Calculated properties

| formula | symmetry | functional | result |
|---|---|---|---|
| Al4 Co3 Pt1 | P4/mmm | DFT-r2SCAN | NN Co–Al separation 2.44 angstrom; NN Pt–Al separation 2.64 angstrom |
| Ti2O (dititanium monoxide) | Cmcm | DFT-r2SCAN | NN Ti–O separation 2.07 angstrom |
| Ca1 Hf2 N4 Ti1 | Imma | DFT-r2SCAN | NN Hf–N separation 2.19 angstrom; NN Ti–N separation 2.27 angstrom; NN Ca–N separation 2.33 angstrom |
| Al2 Cr1 Li2 O8 Sb1 | Cm | r²SCAN+U | NN Li–O separation 1.75 angstrom; NN Al–O separation 1.81 angstrom; NN Cr–O separation 1.94 angstrom; NN Sb–O separation 1.98 angstrom |
| C2 N3 O1 Ti6 | C2/m | DFT-r2SCAN | NN Ti–N separation 2.03 angstrom; NN Ti–C separation 2.10 angstrom; NN Ti–O separation 2.20 angstrom |
| Ce1 K2 Se4 Y1 | P2/m | r²SCAN+rVV10 | NN Y–Se separation 2.89 angstrom; NN Ce–Se separation 2.97 angstrom; NN K–Se separation 3.26 angstrom |
| Ca8 Cu3 In4 N5 | Immm | DFT-r2SCAN | NN Cu–N separation 1.81 angstrom; NN Ca–N separation 2.36 angstrom; dNN(In–In) 3.10 angstrom |
| Y2CuGa5 | I4mm | DFT-r2SCAN | NN Cu–Ga separation 2.49 angstrom; NN Y–Ga separation 2.98 angstrom |
| KCeTe4 | P4/nbm | r²SCAN+rVV10 | dNN(Te–Te) 2.79 angstrom; NN Ce–Te separation 3.29 angstrom; NN K–Te separation 3.62 angstrom |
| Sr3LaFe4O12 | Im-3m | r²SCAN+U | NN Fe–O separation 1.94 angstrom; NN La–O separation 2.70 angstrom; NN Sr–O separation 2.74 angstrom |
| Hg2P2O7·2H2O | P-1 | DFT-r2SCAN | NN H–O separation 0.98 angstrom; NN P–O separation 1.50 angstrom; NN Hg–O separation 2.16 angstrom |
| Ag2 I4 Te1 | I4/m | r²SCAN+rVV10 | NN Ag–I separation 2.85 angstrom; NN Te–I separation 2.99 angstrom |
| Au1 La1 Sb2 | I4/mmm | r²SCAN+rVV10 | NN Au–Sb separation 2.84 angstrom; dNN(Sb–Sb) 3.13 angstrom; NN La–Sb separation 3.27 angstrom |
| MnScZr2S6 | R3 | DFT-r2SCAN | NN Mn–S separation 2.53 angstrom; NN Zr–S separation 2.55 angstrom; NN Sc–S separation 2.56 angstrom |
| Al2 Pt8 Si1 | C2/m | DFT-r2SCAN | NN Pt–Si separation 2.41 angstrom; NN Pt–Al separation 2.51 angstrom |
| Bi2 Mg1 Rh1 | P-3m1 | DFT-r2SCAN | NN Mg–Rh separation 2.77 angstrom; NN Rh–Bi separation 2.82 angstrom |
| Ac3 Rb3 Se8 Th1 | R-3m | r²SCAN+rVV10 | NN Th–Se separation 2.94 angstrom; NN Ac–Se separation 3.10 angstrom; NN Rb–Se separation 3.48 angstrom |
| Cs1 S3 V1 | P-1 | r²SCAN+rVV10 | dNN(S–S) 2.13 angstrom; NN V–S separation 2.20 angstrom; NN Cs–S separation 3.37 angstrom |
| In2 Mg1 Pd1 | Cmcm | DFT-r2SCAN | NN Pd–In separation 2.75 angstrom; NN Mg–Pd separation 2.81 angstrom |
| Na3Y3IrO8 | R-3m | DFT-r2SCAN | NN Ir–O separation 2.07 angstrom; NN Y–O separation 2.24 angstrom; NN Na–O separation 2.46 angstrom |
| Bi1 Br6 Li1 Tl2 | P2_1/c | r²SCAN+rVV10 | NN Li–Br separation 2.71 angstrom; NN Bi–Br separation 2.86 angstrom; NN Tl–Br separation 3.29 angstrom |
| Cl4 Cu2 K1 Li1 | I222 | r²SCAN+rVV10 | NN Cu–Cl separation 2.15 angstrom; NN Li–Cl separation 2.37 angstrom; NN K–Cl separation 3.21 angstrom |
| Co6ZnP4 | P-6m2 | DFT-r2SCAN | NN Co–P separation 2.16 angstrom; NN Zn–P separation 2.66 angstrom |
| Cu14 Mn1 Rh1 | Amm2 | DFT-r2SCAN | dNN(Cu–Cu) 2.52 angstrom; NN Mn–Rh separation 2.54 angstrom |
| F1 Mn4 O7 | P2_1 | r²SCAN+U | NN Mn–O separation 1.84 angstrom; NN Mn–F separation 1.98 angstrom |
| Ba2 Ga1 Mn1 S5 | Cmc2_1 | r²SCAN+rVV10 | NN Ga–S separation 2.22 angstrom; NN Mn–S separation 2.30 angstrom; NN Ba–S separation 3.07 angstrom |
| Mg1 Ni2 O4 | P-1 | r²SCAN+U | dNN(O–O) 1.43 angstrom; NN Ni–O separation 1.87 angstrom; NN Mg–O separation 2.04 angstrom |
| NaBrF4 (sodium tetrafluoridobromate(III)) | I4/mcm | DFT-r2SCAN | NN Br–F separation 1.92 angstrom; NN Na–F separation 2.46 angstrom |
| Ga2 In1 La1 Pt1 | P4/nmm | DFT-r2SCAN | NN Pt–Ga separation 2.43 angstrom; NN In–Ga separation 2.85 angstrom; NN La–Ga separation 3.32 angstrom |
| Ba1 Co1 Ga1 Zn2 | P4/mmm | DFT-r2SCAN | NN Co–Ga separation 2.30 angstrom; NN Co–Zn separation 2.39 angstrom; NN Ba–Zn separation 3.32 angstrom |
| Ca1 La6 Sc1 | P4/mmm | DFT-r2SCAN | dNN(La–La) 3.66 angstrom; NN La–Sc separation 3.66 angstrom; NN Ca–La separation 3.73 angstrom |
| Rh1 Sr1 Ti1 | P4/nmm | DFT-r2SCAN | NN Ti–Rh separation 2.51 angstrom; NN Sr–Rh separation 3.37 angstrom |